Computed values

HSE run on Mn2Na14O9 (10-10) surface (P-3, no. 147), Na-terminated, with NaO beneath, from the bulk band edges finished: electron affinity = 1.27 eV